r²SCAN+rVV10 gives BeHfTe (P4/nmm) a formation energy of -0.06 eV per atom.

r²SCAN+U gives TiFe8O14 (R3, rhombohedral) a formation energy of -1.89 eV per atom.

HSE06 gives Mg2Ni3O6 (C2/m) a formation energy of -1.76 eV per atom.

r2SCAN predicts that Ta3CoSe6 (P6322, hexagonal) has a formation energy of -0.84 eV per atom.

r²SCAN+rVV10 gives Zr6Bi2N5 (R-3m, rhombohedral) a formation energy of -1.60 eV per atom.

HSE06 gives IrGa24In7O48 (P1, triclinic) a formation energy of -1.84 eV per atom.

r2SCAN predicts that Sn15TcGe32Si16 (P-4, tetragonal) has a formation energy of 0.07 eV per atom.

r²SCAN+rVV10 gives NbAg3S4 (P-43n, cubic) a formation energy of -0.46 eV per atom.